Task: estimate the evGW@r2SCAN result for Si [C2/m] (+2.4% biaxial strain in the (010) plane).
Answer: theoretical smallest direct gap 1.695 eV
Experiment gives unstrained Si (phase not stated) a smallest direct gap of 3.4 eV (4.2 K, at Γ point).

Q: What does DFT (PBEsol) give for monoclinic CdPb4S2Te3 [No. 8]?
A: The hole mass (harmonic mean over directions) is 0.196 m_e.

Task: estimate the TPSSh result for hexaiodobenzene (C6I6) (-2.25% (001) biaxial strain).
Answer: theoretical smallest direct gap 1.975 eV

Q: What does PET-MAD-S 1.6 (machine-learned potential) give for tetragonal In6ZrHf [No. 123]?
A: The shear modulus (Hill average) is 38.66 GPa, the Young's modulus (Hill average) is 99.24 GPa, the highest zone-centre vibration of the computed cell is 181.0 cm⁻¹, the energy relative to the P4/nmm order is -0.149 meV/atom, the Poisson's ratio (Hill average) is 0.283 and the longitudinal speed of sound in a polycrystal is 3.766 km/s.

Q: What does GW (G0W0@HSE06) give for Bi3S3O2 [I4/mmm]?
A: The theoretical band gap is 0.96 eV.

Task: estimate the TM result for monoclinic C10H22Cl4Se2Sn [No. 15] (under 2 GPa) (remark: doubtful).
Answer: hole mass (harmonic mean over directions) 4.950 m_e

Task: estimate the r2SCAN meta-GGA result for NiCo3Si8 [Cmmm] (-2.4% biaxial strain in the (001) plane, other dimensions held).
Answer: mean distance to the nearest neighbour 2.252 Å, shortest distance from Co to its first shell of neighbours 2.245 Å and longest distance from Co to its first shell of neighbours 2.273 Å

Q: What does SCAN give for tetragonal Ir2RuNb [No. 123]?
A: The energy of formation is -0.63 eV/atom.

Q: What does PBEsol+SOC give for tetragonal Pt3Ni [No. 123] (remark: not the ground state)?
A: The density of states within about 0.2 eV of the Fermi level is 1.588 states/eV per atom, the largest spin moment on one atom is 0.547 μB and the largest orbital moment on one atom, in size is 0.043 μB.

Q: What does PBE0@PBE give for orthorhombic cadmium selenate [No. 31]?
A: The theoretical band gap is 4.76 eV.

Q: What does DFT (PBEsol) give for tetragonal Cu3Cr [No. 139]?
A: The net moment is 0.00 μB/atom.

Task: estimate the r2SCAN+rVV10 result for cubic Pt7Lu [No. 225] (remark: doubtful).
Answer: density of states within about 0.2 eV of the Fermi level 0.958 states/eV per atom